Calculations on an isolated sheet of tetragonal As2Pd [I4/mmm, #139] (5-layer stack) with DFT (LDA) yield a vacuum work function of 4.84 eV.
With DFT (LDA), we obtain for the (110) surface of Pd [Fm-3m] (12.3 Å film) a vacuum work function of 5.26 eV. Measurements on the (110) surface of Pd (Fm-3m) find a work function of 5.2 eV (single crystal, (110) face, photoemission).
With DFT-PBEsol, we obtain for the (11-20) surface of trigonal AlCo2Si2 [P-3m1, #164] (3.9 Å thick layer) a vacuum work function of 4.90 eV.
With DFT-PBE, we obtain for a (001) film of ZrPt (about 8 Å thick, with Al for the outermost Pt) a vacuum work function of 4.17 eV.
With DFT-PBE, we obtain for the (11-20) surface of RuRh [R-3m] (6.7 Å film) a vacuum work function of 4.28 eV.
With r2SCAN+rVV10, we obtain for the (111) surface of bcc W (16.4 Å thick layer) a vacuum work function of 4.35 eV. Experiment gives it a work function of 4.6 eV ((111) face, clean substrate before CO adsorption).
With DFT-r2SCAN, we obtain for an isolated sheet of S2SnTe2Zr (remark: doubtful) a vacuum work function of 5.44 eV.
With DFT-PBE, we obtain for the (110) surface of rock-salt ZrN [Fm-3m] (6.5 Å film) a vacuum work function of 3.01 eV. Experimentally, ZrN (Fm-3m) has a work function of 3.9 eV.